Calculated properties

formula & space group & method & remark & heat of formation [eV per atom] \\
\hline
AlP3 & R-3m & HSE & doubtful: it includes the strain energy of another functional's geometry & -0.25 \\